Computed values

We ran B3LYP-D4/C-PCM with no outer waters on [Sn(NO3)(OH)(H2O)](aq) (roughly pyramidal, with the ion at the apex, singlet, ligand bound by 2 O; ligand, in any protonation state: nitrate) and found that its shortest Sn–O_lig distance is 2.361 Å, its longest Sn–O_L bond length is 2.790 Å, its d(Sn–OH) is 2.061 Å and its bond length R(Sn–OH₂) is 2.351 Å. When the band of the twist of NH2 bonded to Hf and Si (mixed with the rock of NH2 bonded to Hf and Si; one mode per cell) at the reacting site after the step N-Hf(NH2)(NEtMe)2* + NH3 → N-Hf(NH2)2(NEtMe)* + HNEtMe (earlier: Hf(NEtMe)4 binds at N-H and loses NEtMe as HNEtMe, then NH3 replaces the grafted group's NEtMe with NH2, releasing HNEtMe) on β-Si3N4(0001) surface terminated with 6.0 NH2 and 6.0 NH per nm² (A_cell = 1.5 nm²) is calculated with DFT-PBEsol (remark: not checked against measurements; the product may have lower forms), the IR intensity per cell from the dynamic dipole normal to the surface is 0.9 km/mol. When the point defect Sb_Zn in cubic ZnTe (net magnetization 1 μB (q = +2), 0 μB (q = +1)) is calculated with DD-r²SCAN (remark: such barriers missed their lab check, and real ones can be far lower), the classical hole capture barrier at charge +1 from the configuration coordinate diagram is 0.00 eV and the Marcus activation energy for hole capture by the defect in charge state +1 is 0.00 eV. When F_Se point defect in unsupported puckered 2D SnSe is calculated with dielectric-dependent range-separated hybrid r²SCAN (remark: the defect holds the carrier little better than the perfect sheet does; an unsure charge correction; a charge is only barely stable; such values missed their lab check), the ε(−/2−) − Ev is 1.91 eV, the Ec − ε(−/2−) is 0.28 eV and the position of the -1/-2 defect transition level relative to E_vac is -3.17 eV. When an O atom (bonded to 2 Ga and 1 Zn at 1.79 to 1.96 Å) in amorphous Ga-Zn oxide (Ga:Zn = 2:1) (defect-free, quenched sample 3) is calculated with LAK on r²SCAN geometries (remark: such values missed their lab check; a learned potential made the glass; the sign means little, as η is near 1), the ¹⁷O quadrupole coupling C_Q (eQV_zz/h) is -4.09 MHz. When Re on Nb's site in ferroelectric LiNbO3 [R3c] is calculated with r²SCAN with HSE06 band edges (remark: a further charge may be stable), the highest stable charge state is 2 e and the minimum stable charge q_min is -1 e. When a C dangling bond (three Si back bonds) near the interface of SiO2 with the polar faces of 4H-SiC (0.8 Å into the 4H-SiC from interface 2, the C face, (000-1), of 4H-SiC against SiO2, total charge 0, reaction: C-H + H2O → C-OH + H2) is calculated with HISS + transition-state theory with a kT/h prefactor (remark: one path at one site in one model; a lower spin state wasn't relaxed; not checked against measurements), the log10 kf (kf in s⁻¹, ZPE-corrected) at 125 °C is -71.4, the log10 kf (kf in s⁻¹, ZPE-corrected) at 400 °C is -36.7, the base-10 logarithm of the reverse rate constant (s⁻¹) including zero-point energy at 125 °C is -43.6 and the base-10 logarithm of the reverse rate constant (s⁻¹) including zero-point energy at 400 °C is -20.3. When an F atom (bonded to Xe) of intact adsorbed XeF2 on clean monoclinic ZrO2(-111) slab (surface coverage 0.75 nm⁻²) is calculated with HSE06 ΔSCF on r²SCAN+rVV10 geometries (remark: not checked against measurements; at best metastable, as a reacted form is lower; less sure, as electrons probably drifted into a level that the hole pulls down), the F 1s XPS chemical shift referenced to the F atom bonded to Xe in the free XeF2 molecule is -0.75 eV.